Calculated properties

1. BaGaAlS4 (P4/nbm): HLE16 one-third of the trace of the high-frequency dielectric tensor 3.764, long-wavelength index of refraction (isotropic average) 1.940, optical birefringence (extraordinary minus ordinary) 0.136